First-principles data

r2SCAN+rVV10 gives WMoS2Te2 (P-6m2) (at 6 GPa) an atomic volume of 20 Å3/atom. HSE06 hybrid DFT predicts that trigonal LaAgOSe (P3m1) has a calculated minimum direct band gap of 0.935 eV. DFT-LDA gives trigonal PtSnWSe₆ (P3m1) (P = 2 GPa) (remark: doubtful) a D(E) averaged from about 0.2 eV below to about 0.2 eV above EF of 0.204 states/eV per atom. r2SCAN meta-GGA gives Cd2HgF6 (P-3m1) (+3% biaxial strain in the (0001) plane) a lattice strain Δd/d0 of the (0001) planes of -3.810 %.